According to r2SCAN, the (11-20) surface of Fe2CoNi (space group R3m) (3.7 Å film) has a work function of 3.95 eV.
According to r2SCAN, the (001) surface of IrBiTe (space group P2_13) (16.3 Å film) has a surface energy of 0.90 J/m².
According to r2SCAN, a (10-11) film of Ni2AuIn4 (about 7 Å thick (on the ordered crystal's own axes)) has a density of states within about 0.2 eV of the Fermi level of 0.544 states/eV per atom.
According to MS2, MgZnAl (space group P-62m) has a density of states within about 0.4 eV of the Fermi level of 0.339 states/eV per atom.
According to Tersoff (force field), Si2Ge (space group P4_32_12) has a volume of 19.2 Å³ per atom.
At the PBEsol+DMFT level, the (100) surface of NiAgCu2 (space group I4/mmm) (3.7 Å film) shows a computed band gap of 0.00 eV.
According to WC, La3Rh2In2Ga (space group Amm2) (remark: doubtful: it includes the strain energy of another functional's geometry) has a formation energy of -0.64 eV per atom.
At the HSE06 level, RhZnBi4 (space group P4/mmm) (remark: doubtful) shows a density of states within about 0.4 eV of the Fermi level of 0.330 states/eV per atom.
According to PBEsol, germanium incorporated on the antimony sublattice (Ge_Sb) in Ga2SbS4 (space group I4/m) (1 in 4) (remark: doubtful: the average over energy may be far from the value at the Fermi level itself, and can even change the other way) has a density of states within about 0.4 eV of the Fermi level of 0.310 states/eV per atom.
At the HSE06 level, silicon incorporated on the gallium sublattice (Si_Ga) (next to 4 Sb) in Ga6AsSb5 (space group C2) (1 in 24) (remark: doubtful) shows a substitution energy of 1.52 eV.
According to HSE06, the (10-10) surface of cesium dibromoiodate(I) (space group R-3m) (14.8 Å film) has a computed band gap of 2.96 eV.
At the HSE06 level, the (11-20) surface of Ti2CuAl4 (space group R3m) (5.6 Å film) shows a density of states within about 0.2 eV of the Fermi level of 0.525 states/eV per atom.
At the PBEsol level, the (100) surface of Ta3W2Mo (space group P2/m) (8.4 Å film) shows a surface energy of 3.50 J/m².
According to r2SCAN+D3(BJ), the (100) surface of ordered GaP0.2As0.8 (space group I-4m2) (7.9 Å film) has a surface energy of 0.89 J/m².
According to r2SCAN, GaIn3Sb2PAs (space group Pm) has a lattice constant a of 7.563 Å, a lattice constant b of 4.373 Å, a lattice constant c of 7.581 Å, a density of 5.377 g/cm³, a mean distance to the nearest neighbour of 2.594 Å and a mean distance from P to its 4 nearest neighbours of 2.574 Å.
At the PBEsol level, NaSr3Sb2H (space group Immm) (remark: doubtful) shows a hole mass (harmonic mean over directions) of 0.243 m_e.
At the MS-PBEl level, TaPd3 (space group Pmmn) shows a density of states within about 0.2 eV of the Fermi level of 0.514 states/eV per atom.
At the SevenNet-l3i5 (machine-learned potential) level, Ir3S2Te4 (space group C2/m) shows an elastic Debye temperature of 184.7 K.
According to HSE06, molybdenum incorporated on the tungsten sublattice (Mo_W) (10-fold site) in WAl4 (space group Cm) (1 in 6) has a substitution energy of -0.60 eV.
At the rMS-RPBEl level, the (100) surface of Li4OBr2 (space group I4/mmm) (3.9 Å film) shows an electron affinity of 1.29 eV.
According to PET-OMAD-S (machine-learned potential), Mg2Ir2Li3Zn (space group C222) has a bulk modulus of 86 GPa.
At the r2SCAN level, the (10-10) surface of Zr6SnBi2 (space group P-62m) (6.7 Å film) shows a computed band gap of 0.00 eV.
At the rVV10 level, Sn substituting for Se in 1T-VSe2 (space group P-3m1) (1 in 18) shows a lattice constant a of 3.433 Å, a lattice constant c of 6.150 Å, a mean distance from the doped site to its 3 nearest neighbours of 3.017 Å and a change in volume per atom of 0.538 %.
At the OFR2 level, neutral interstitial lanthanum (La_i) in La2AgBi (space group P4/mmm) (32-atom cell, from the pure elements) (remark: doubtful: it includes the strain energy of another functional's geometry) shows a formation energy of 1.44 eV.